Computed values

When aqueous [HfCl(OH)(H2O)6]²⁺ (dodecahedral, singlet) is calculated with ωB97M-V/SMD//B3LYP-D4 with no outer waters, the Wiberg bond order from Hf to Cl is 0.73, the Wiberg bond order from Hf to hydroxide is 0.91, the lowest Wiberg bond order from Hf to water is 0.31 and the highest Wiberg bond order from Hf to water is 0.37.